DFT results

Compound & Space group & Functional & Remark & ΔE$_{mix}$ vs. P3m1 CdMg$_2$O$_3$ and P3m1 CdMg$_2$S$_3$ [meV per atom] \\
\hline
CdMg$_2$SO$_2$ & No. 8 & hybrid DFT (HSE06) & doubtful: it includes the strain energy of another functional's geometry & 67.51 \\